With DFT (PBEsol), we obtain for B6As5Sb in Pm (-3% biaxial strain in the (100) plane) a theoretical direct band gap of 0.910 eV.
With DFT (r2SCAN), we obtain for Cd3SbBr3 in Pm a theoretical direct band gap of 1.042 eV.